DFT results

At the r2SCAN+rVV10 level, yttrium copper telluride (Y₃CuTe₂) in C2/m, #12 shows a bulk modulus of 63 GPa.

At the r²SCAN level, La2CoNiC in P4/mmm shows a bulk modulus of 89 GPa.